DFT results

[PBEsol on r2SCAN geometries] an extra Ca atom in amorphous sp²-bonded BN, charge 0, mean over cells' lowest sites (remark: not checked against measurements; the glass is a bond-switching model; the guest binds to a flaw of the glass in some cells; the glass settled further in some cells): formation energy with μ_Ca = E(bulk Ca) = -2.56 eV, E_sol (ref. free Ca atom) = -4.67 eV
[transition-state theory on rev-vdW-DF2//r2SCAN+rVV10] bare Mo(110), reaction C2F3O* → CF3* + CO* at a full inhibitor layer of CF3COOH (bound by CF3COOH → C2OF3* + O* + ½ H2; 3.9 per nm²), 1.54 nm² cell (remark: r2SCAN+rVV10 missed its lab check on layers' densities and losses): Arrhenius activation energy of the forward reaction at 250 °C = 1.78 eV, log10[k₊ (s⁻¹)] for the forward reaction at 250 °C = -4.0, lg(rf / s⁻¹) per site, reverse reaction excluded, T = 250 °C = -4.0
[r2SCAN with HSE06 band edges] ferroelectric lithium tantalate, antimony replacing lithium (Sb_Li) (remark: such peaks were too low in GaN): peak emission energy Eem for hole capture at charge +2 (if radiative) = 1.62 eV
[RPBE-D3//r2SCAN+rVV10] XeF2 on hydroxyl-covered monoclinic HfO2 (-111) with μ1-OH, bridging OH and H2O densities of 2.3, 2.3 and 2.3 nm⁻², respectively, coverage 0.76 per nm², reacted: split into Xe (unbound) and 2 × F (on Hf), 2 Xe-F bonds opened (remark: not checked against measurements; other products may be lower): reactive adsorption energy from the gas (negative if exothermic) = -2.01 eV
[scalar-relativistic Hartree-Fock] isolated neutral C–Cl diatomic system, lowest electronic state found, classical scattering, repulsive part of the potential, vs. center-of-mass energy (remark: not checked against measurements): momentum transfer cross-section σmt at a collision energy of 100 eV = 2.04 Å², momentum transfer cross-section σmt at a collision energy of 300 eV = 1.07 Å², momentum transfer cross-section σmt at a collision energy of 1000 eV = 0.425 Å², momentum transfer cross-section σmt at a collision energy of 3000 eV = 0.161 Å²
[PBEsol] Si(110) slab with H atoms on the remaining surface sites, band of the Si-B stretch of BH2 bonded to Si (mixed with the motion of the slab's own bonds; one mode per cell) at the reacting site after the step BH3(g) → BH2* + H* (at two bonded surface atoms (bare Si and bare Si)), lateral cell size 1.3 nm² (remark: not checked against measurements; the product may have lower forms): infrared intensity per cell for polarization perpendicular to the surface = 0.1 km/mol
[scalar-relativistic r2SCAN] isolated neutral Fe–Ni diatomic system, lowest unrestricted SCF solution located: ⟨S²⟩ at 0.25 Å = 2.01, ⟨S²⟩ at 0.3 Å = 2.48, ⟨S²⟩ at 0.35 Å = 2.01, ⟨S²⟩ at 0.4 Å = 2.02, ⟨S²⟩ at 0.45 Å = 2.01, ⟨S²⟩ at 0.5 Å = 2.66
[r2SCAN with HSE06 band edges] alpha-quartz germanium dioxide (P3121), hydrogen replacing oxygen (H_O) (remark: such peaks were too low in GaN; this method missed its lab check on levels): peak emission energy Eem for hole capture at charge 0 (if radiative) = 2.49 eV
[RPBE + transition-state theory with a kT/h prefactor] Si dangling bond (backed by one Ge, one O and one Si) near the interface of HfO2/SiO2 on Si0.75Ge0.25(001) strained to Si, 0.6 Å into the Si0.75Ge0.25 from interface 1, the upper (001) face of Si0.75Ge0.25 against SiO2, total charge 0, reaction: Si-H + NH3 → Si-NH2 + H2 (remark: one path at one site in one model; an end point may not be fully relaxed; not checked against measurements): log10 kf (kf in s⁻¹, ZPE-corrected) at 125 °C = -33.2, log10 kf (kf in s⁻¹, ZPE-corrected) at 400 °C = -14.1
[ωB97M-V//ωB97X-D3(BJ)] gas-phase dissociation SiCl(OEt)⁻ → Si(OEt) + Cl⁻ (remark: not checked against measurements): 0 K dissociation energy = 1.49 eV
[r2SCAN+rVV10] bare, unpassivated (100) TiN, C atom (in CO; bonded to O, and to Ti of the surface) of the adsorbed product of the step Ru(dmbd)(CO)3 → Ru(dmbd)(CO)2* + CO* (dmbd = 2,3-dimethylbutadiene), adsorption density 0.86 nm⁻² (remark: the product may have lower forms): d(C–O) = 1.14 Å, distance from adsorbate C to the bonded surface Ti atom = 2.18 Å, height relative to the topmost heavy atom of the surface before adsorption = 2.1 Å
[scalar-relativistic LDA] isolated neutral Mn–Sb diatomic system, pair energy minus the sum of the isolated-atom energies, lowest state found (remark: not checked against measurements): two-body interaction energy at 2.2 Å separation = -2.166 eV, two-body interaction energy at 2.4 Å separation = -2.379 eV
[PBEsol] β-WB (Cmcm) (remark: not checked against measurements): EPC constant λ = 0.667, λtr along the a axis = 0.703, λtr along the b axis = 0.645, λtr along the c axis = 0.744, logarithmic mean phonon energy, ω_log = 23.1 meV
[ωB97X-D3(BJ)] gaseous SbEtCl2⁺, doublet, cation of: dichloro(ethyl)antimony: Hirshfeld charge of the antimony atom = 0.71 e, total Hirshfeld charge of the C₂H₅ ligand = 0.29 e, Hirshfeld partial charge on each chlorine atom = 0.00 e, Sb Hirshfeld spin population = 0.46, Hirshfeld spin population of the C2H5 ligand = 0.35, Hirshfeld spin on each Cl = 0.09
[HSE06 on r2SCAN geometries] low-density non-crystalline InGaZnO4 (mass density 5.53 g/cm³), O atom (bonded to 1 In and 2 Ga; 3.75 Å from the defect) at an O vacancy (charge +2; the missing O was bonded to 2 In, 1 Ga and 1 Zn; nearest metals Ga at 2.0 Å, Zn at 2.0 Å, In at 2.2 Å, In at 2.7 Å and In at 2.8 Å) (remark: such values missed their lab check; a learned potential made the glass): NQCC C_Q for ¹⁷O = 4.74 MHz
[r2SCAN+rVV10] α-cristobalite SiO2(101) with 4.9 Q3 silanols (single Si-OH) per nm², reaction O-Co(C5H5)* + H2O + H2O → O-Co(OH)* + CpH + H2O (co-reactant's ligand exchange; following O-H* + CoCp2 → O-Co(C5H5)* + CpH; the grafted Co is bonded to one O and one OH of the surface), 1.63 nm² slab cell (remark: the reference surface isn't in its lowest form; the reference surface relaxed to a lower form): Co–O distance for the bond formed in the reaction, in the product = 1.84 Å
[r2SCAN+rVV10] Ru(0001)-(2×2) with 0.25 ML of O in hcp sites, surface Ru atom (bonded to O and 9 Ru, and to O of the adsorbate; 1.1 Å below the adsorbate-free surface's top heavy atom; one of 2 alike) beside intact adsorbed hexafluoroacetylacetone (enol), adsorption density 0.99 nm⁻²: d(Ru–O) = 2.02 Å, shortest Ru-Ru bond distance = 2.52 Å, largest bond length d(Ru–Ru) = 2.88 Å, d(Ru–O_ads) = 2.25 Å
[a collision-limit estimate on ωB97M(2)//PBE0-D3(BJ)] gas-phase reaction P(OMe)3 → P(OMe)2 + OMe (remark: not checked against measurements): log10 of an upper bound on the high-pressure rate constant in s⁻¹ at 200 °C = -23.8, log10 of an upper bound on the high-pressure rate constant in s⁻¹ at 300 °C = -16.3, log10 of an upper bound on the high-pressure rate constant in s⁻¹ at 400 °C = -11.0
[RPBE//rev-vdW-DF2] HF adsorbed on the Si/Ti termination of Ti5Si3(0001) (remark: the same calculation in rev-vdW-DF2 missed its lab check on binding energies; the program warned about an electronic state): ΔG_ads (harmonic approximation, 200 °C, 10 Pa) = 0.74 eV, ΔG_ads (harmonic approximation, 300 °C, 10 Pa) = 0.95 eV, ΔG_ads (harmonic approximation, 400 °C, 10 Pa) = 1.16 eV
[G0W0@r2SCAN + r2SCAN relaxation energies] Si2ON2 (Cmc21), Sn on Si's site (remark: the host's gap may be too narrow; not converged with the cell's size; not checked against measurements): ε(0/2-) − Ev = 5.28 eV
[r2SCAN+rVV10] wurtzite-type AlN with boron substituted on 8.33% and yttrium on 8.33% of the cation sites, 0 GPa, Al40B4Y4N48 quasirandom supercell, single configuration: static dielectric constant perpendicular to c at fixed strain = 9.36, clamped static relative permittivity along the c axis = 10.70
[r2SCAN] non-crystalline In–Ga–Zn oxide with [In]:[Ga]:[Zn] = 5:1:6, In atom (neighbours O at 2.03, 2.13, 2.22 and 2.24 Å; H at 1.85 Å; nearest metal Ga at 2.85 Å; 1.85 Å from the defect) at an O vacancy holding one H (charge -1; as H on metal; the missing O was bonded to 1 In, 1 Ga and 2 Zn; nearest metals Zn at 2.0 Å, In at 2.1 Å, Zn at 2.3 Å, Ga at 2.4 Å and Zn at 2.9 Å) (remark: not checked against measurements; a learned potential made the glass; it may ionize in a larger cell; metals trap two of the electrons, and in HSE06 such forms are almost never as stable as charge +1; without the cell's charged background, about 0.2 eV higher per unit of positive charge; with the core hole its sign may differ): In 1s binding energy shift in the initial-state approximation, relative to the In mean in the pristine film = 0.11 eV, In 1s binding energy shift in the initial-state approximation, relative to the same atom without the defect = 0.46 eV
[optB88-vdW//rev-vdW-DF2] atomic F adsorbed on Si-terminated Mo3Si(110) (remark: the same calculation in rev-vdW-DF2 missed its lab check on binding energies): ΔG_ads (harmonic approximation, 200 °C, 10 Pa) = -4.08 eV, ΔG_ads (harmonic approximation, 300 °C, 10 Pa) = -3.87 eV, ΔG_ads (harmonic approximation, 400 °C, 10 Pa) = -3.67 eV
[a mean-field microkinetic model on optB88-vdW//rev-vdW-DF2 (worse than guessing on published processes)] thermal ALD of TaN on N-terminated ε-TaN(10-11) from TaF5, then NH3, then H2, doses: 10 Pa for 2 s then 100 Pa for 10 s then 100 Pa for 10 s, with 5 s purges (remark: this model missed its lab check; the model lacks some of a nitride's states, so a lack of growth may be false; no growth of TaN; that may be false, as this functional puts deposition too far uphill): net number of N atoms deposited per unit area per cycle at 100 °C = 0.00 atoms/nm², net number of Ta atoms deposited per unit area per cycle at 100 °C = 0.00 atoms/nm², net number of N atoms deposited per unit area per cycle at 200 °C = 0.00 atoms/nm², net number of Ta atoms deposited per unit area per cycle at 200 °C = 0.00 atoms/nm², net number of N atoms deposited per unit area per cycle at 300 °C = 0.097 atoms/nm², net number of Ta atoms deposited per unit area per cycle at 300 °C = 0.066 atoms/nm²